| crystal | space group | case | functional | combined contribution of all hafnium atoms to the net spin magnetisation [electrons] | combined contribution of all oxygen atoms to the net spin magnetisation [electrons] |
|---|---|---|---|---|---|
| monoclinic HfO2 | P21/c | interstitial Hf, charge +3, spin 1/2, about C1 symmetry | PBEsol on HSE06 geometries | 0.70 | 0.30 |